First-principles data

ThAsS (space group P4/nmm), neutral sulfur vacancy, 24 atoms/cell by r2SCAN -> mean density of states in a window of roughly ±0.4 eV centred on E$_F$ 0.408 states/eV per atom